First-principles data

a shorted capacitor of wurtzite Al0.67Sc0.33N (0001) between Al(111) electrodes, 8 cation planes thick, ordered alloy with zigzag chains of the rarer cation, fcc Al strained to fit the film, abrupt single-domain model, with 1/3 F added for each outermost cation at its top interface, polarized toward the top interface by r2SCAN+rVV10 (remark: not checked against measurements) → mean cation–anion relative polar displacement along the plane normal in the bulk 0.50 Å
W(110)/w-Al0.75Sc0.25N(0001)/W(110) capacitor in short circuit, 8 cation monolayers, alloy ordered with zigzag chains of the minor cation, misfit taken up by straining the bcc W, atomically abrupt interfaces, no domain walls by r2SCAN+rVV10 (remark: not checked against measurements) → mean cation–anion relative polar displacement along the plane normal in the bulk 0.55 Å